Computed values

r2SCAN predicts that InCu4Sn in No. 216 (on the lattice of AgCu4Sn) has an electron-phonon coupling constant λ of 0.244 and a mean free path of electrons at room temperature of 19.04 nm.
r²SCAN+D3(BJ)-ATM predicts that BiAsS3 in Pmn21 (remark: doubtful) has an electron effective mass of 0.60 m₀.
r2SCAN gives NbPtCu4 in No. 216 (-1.6% biaxial strain in the (110) plane) a V/N of 13 Å3/atom.
SevenNet-0 (machine-learned potential) predicts that Zr3Ti3MgSe2 in P-62m has a bulk modulus B0 of 103 GPa.
HSE06 predicts that LaHf2Ni in P4/mmm has a theoretical band gap Eg of 0.0 eV.
PBEsol predicts that weberite-type La3TaO7 (-1% uniaxial strain along [100]) has a strain energy per atom of 0.803 meV per atom and a uniaxial normal stress (compression negative) of -1.738 GPa.
LDA predicts that P2Te5 in No. 12 has a near-Fermi-level density of states (DOS, window half-width ≈ 0.2 eV) of 0.210 states/eV per atom.
r²SCAN+rVV10 predicts that Cd4S3Te in Cm (remark: doubtful) has a directionally averaged hole effective mass (harmonic mean) of 0.341 m₀.
r2SCAN predicts that L21 Zr2TiAl has a magnetic moment of 0.6 μB per atom.
SevenNet-l3i5 (machine-learned potential) gives Cs2Ga2As2O in No. 12 (+6.75% shear strain between [100] and [010]) (remark: without LO-TO splitting) an ω_max(Γ) of 437 cm⁻¹.
r2SCAN gives GeSi7 in No. 8 (-0.8% biaxial strain in the (001) plane) a lowest zone-center optical phonon frequency (negative if imaginary) of 99.50 cm⁻¹.
HSE06 gives SiGe3 in No. 122 a theoretical band gap Eg of 1.1 eV.